Simulation summary

Crystal  Symmetry  System  Theory  Remark  Result
amorphous Ta$_2$O$_5$ with 4.7 OH per 100 Å² of surface  -  H2 adsorbed on a full inhibitor layer of bis(dimethylamino)dimethylsilane (bound by SiMe2(NMe2)2 + H* → SiC4H12N* + C2H7N; 3.1 per nm²), surface cell area 1.27 nm², p = 10 Pa  transition-state theory on HSE06-D3(BJ)//r2SCAN+rVV10  r2SCAN+rVV10 missed its lab check on layers' densities and losses; one patch of a glass that a learned potential made; the slab has a lower form  log10 of the equilibrium site occupancy (fraction of sites) by the intact molecule at 250 °C, neglecting reactions -6.6
Ge$_{0.875}$Sn$_{0.125}$(001)-(2×1) with H background coverage around the reaction site, fully strained to Ge (−1.9%)  -  reaction Ge2H6(g) → GeH3* + GeH3* (dissociative adsorption) at the two atoms of one dimer (bare Ge and bare Ge), 2.56 nm² supercell  HSE06-D3(BJ)//r2SCAN+rVV10  r2SCAN+rVV10 missed its lab check on barriers; one random arrangement of the alloy  transition-state energy relative to the adsorbed state 0.54 eV; E$_{TS}$ − E(separated reactants) -0.20 eV; reverse reaction barrier 2.03 eV; overall energy barrier (largest rise from any state to a later one) 0.54 eV
EBCHDRu/CH$_3$CH(CH$_3$)OH thermal ALD process for Ru on Ru(0001)  -  doses: 10 Pa for 2 s then 100 Pa for 10 s, with 5 s purges, PhEt: ethylbenzene, chd: 1,3-cyclohexadiene  a mean-field microkinetic model on RPBE//rev-vdW-DF2 (worse than guessing on published processes)  this model missed its lab check; the model has no sink for the precursor's carbon, so any that stays limits growth; no growth of Ru; that may be false, as this functional puts deposition too far uphill  net growth per cycle (GPC) of Ru at 100 °C 0.00 atoms/nm²; net growth per cycle (GPC) of Ru at 200 °C 0.00 atoms/nm²; net growth per cycle (GPC) of Ru at 300 °C 0.00 atoms/nm²; net growth per cycle (GPC) of Ru at 400 °C 0.00 atoms/nm²
CH$_3$ on Co/Si-terminated CoSi(100) in the presence of preadsorbed oxygen (7.7 × 10¹⁴ atoms/cm²)  -  supercell area of 1.17 nm²  RPBE//rev-vdW-DF2  the same calculation in rev-vdW-DF2 missed its lab check on clean surfaces; the surface itself rearranges; the layer rearranges into a lower form than its reference; the layer has a lower arrangement that the search missed  E$_{ad}$ (negative = bound) -2.11 eV; change in adsorption energy relative to the clean surface (positive = weaker binding) -0.33 eV
(EtCp)Rh(COD)/(CH$_3$)$_3$CNH$_2$ thermal ALD process for Rh on Rh(111)  -  doses: 10 Pa for 2 s then 100 Pa for 10 s, with 5 s purges, cod: 1,5-cyclooctadiene  a mean-field microkinetic model on rev-vdW-DF2 (worse than guessing on published processes)  this model missed its lab check; the model has no sink for the precursor's carbon, so any that stays limits growth; no growth of Rh, with solid C favoured; that may be false, as this functional puts deposition too far uphill  net growth per cycle (GPC) of Rh at 100 °C 0.00 atoms/nm²; net growth per cycle (GPC) of Rh at 200 °C 0.00 atoms/nm²; net growth per cycle (GPC) of Rh at 300 °C 0.00 atoms/nm²; net growth per cycle (GPC) of Rh at 400 °C 0.00 atoms/nm²
gas-phase reaction GeMe3(Me-amd) → GeMe3 + Me-amd  -  Me-amd: N,N'-dimethylacetamidinato  a collision-limit estimate on r2SCAN-D4//PBE0-D3(BJ)  not checked against measurements  log₁₀ of the upper-bound high-pressure-limit rate coefficient in s⁻¹ at 200 °C -13.1; log₁₀ of the upper-bound high-pressure-limit rate coefficient in s⁻¹ at 300 °C -7.3; log₁₀ of the upper-bound high-pressure-limit rate coefficient in s⁻¹ at 400 °C -3.2
Cl loss from CoCl$_2$(NH$_2$)⁺ to give CoCl(NH$_2$)⁺ in the gas phase  -  -  ωB97M-V//ωB97X-D3(BJ)  not checked against measurements; a ground state's spin is unsure  D(0 K) 1.59 eV
Al$_7$Au$_3$Lu  R$\bar{3}$c  crystal structure from r2SCAN  r2SCAN with spin–orbit coupling  -  average Fermi velocity 7.02 ×10⁵ m/s
ordered Hf$_{0.5}$Zr$_{0.5}$O$_2$  Pc  fluorine replacing oxygen, polar orthorhombic phase, Hf and Zr in alternate (001) planes, charge 0, spin 1/2, on the O site with 1 Hf and 2 Zr at a mean 2.11 Å, about C1 symmetry, nucleus: O with 2 Hf at 2.13 to 2.18 Å and 2 Zr at 2.14 to 2.18 Å, 2.18 Å from the atom with the most spin  DD-PBE0 on HSE06 geometries  -  isotropic hyperfine parameter a for ¹⁷O -1.60 MHz; axial component of the ¹⁷O hyperfine tensor, (A∥ − A$_{iso}$)/2 -6.48 MHz; ¹⁷O C$_Q$ -0.77 MHz; net spin within the atom's Voronoi cell 0.079 electrons
a-InGaZnO$_4$ (cooling rate 3 K/ps)  -  Zn atom (bonded to 3 O; to 4 O without the defect; 1.64 Å from the defect) at an O vacancy (charge 0; the missing O was bonded to 2 In and 1 Zn; nearest metals Zn at 1.6 Å, In at 1.9 Å, In at 1.9 Å, Ga at 3.3 Å and Zn at 3.6 Å)  HSE06 on r2SCAN geometries  such values missed their lab check; a learned potential made the glass  zinc-67 quadrupolar coupling C_Q 18.0 MHz
(110)-oriented silicon with hydrogen surface termination outside the reaction site  -  band of the wag of NH2 bonded to Si (mixed with the motion of the slab's own bonds; one mode per cell) at the reacting site after the step NH3(g) → NH2* + H* (at two bonded surface atoms (bare Si and bare Si)), 1.3 nm² surface cell  r2SCAN+rVV10  not checked against measurements; this method's intensities are noisy on Si and Ge, and weak ones by twofold or more; the product may have lower forms  I$_{IR}$ per cell (E ⊥ surface) 67 km/mol
elementary step CH$_3$NC* + * → CH$_2$NC* + H* on Ni(111)  -  -  r2SCAN+rVV10//rev-vdW-DF2  the same calculation in rev-vdW-DF2 missed its lab check  barrier height from the adsorbed reactant to the transition state 1.07 eV
AlH(NH$_3$) → AlH + NH$_3$ (gas phase)  -  -  B2GP-PLYP-D3(BJ)//ωB97X-D3(BJ)  not checked against measurements  energy required to break the bond at T = 0 K 0.50 eV
short-circuited Pt(111)/wurtzite Al$_{0.67}$Sc$_{0.33}$N(0001)/Pt(111) capacitor  -  8 cation planes thick, ordered alloy with zigzag chains of the rarer cation, at -2% biaxial strain, fcc Pt strained to fit the film, abrupt single-domain model  LDA on r2SCAN+rVV10 geometries  not checked against measurements  E$_⊥$ in the film (normal to the film plane, negative if opposing P) 2.0 MV/cm
T-phase (P42/nmc) HfO$_2$ (001) film with 6 layers of metal ions and vacuum on both sides  -  indexed in a 3.6 × 3.6 × 5.2 Å basis, double-sided HF adsorption, 2 per side per 25 Å² cell  one-shot HSE06 on r2SCAN+rVV10 orbitals and geometries  not checked against measurements; it may have no barrier to the lower form; sensitive to the arrangement of H; only metastable  ionization potential change ΔI compared with the bare slab (bulk valence band top to vacuum level, both faces averaged) -0.40 eV
amorphous In-Ga-Zn-O (In:Ga:Zn = 1:1:4)  -  O atom (bonded to 2 In and 2 Zn; 2.83 Å from the defect) at an O vacancy holding one H (charge +1; as H on metal; the missing O was bonded to 1 In and 3 Zn; nearest metals Zn at 1.9 Å, Zn at 1.9 Å, Zn at 1.9 Å, In at 2.4 Å and Zn at 3.4 Å)  HSE06 on r2SCAN geometries  such values missed their lab check; a learned potential made the glass  C_Q(¹⁷O) -3.65 MHz